r2SCAN+rVV10 predicts that Ti:Hf0.5Zr0.5O2 in the antipolar Pbca phase, 12.5 cation% Ti (clamped to the polar phase's (001) plane at -2% biaxial strain, in its own lowest orientation, one quasi-random Hf14Zr14Ti4O64 cell) has an ECN of Ti of 6.3, a mean bond distance of Ti to its bonded neighbours of 2.040 Å, an ECN of Hf of 6.8, a mean bond distance of Hf to its bonded neighbours of 2.132 Å, an ECN of Zr of 6.8 and a mean bond distance of Zr to its bonded neighbours of 2.144 Å.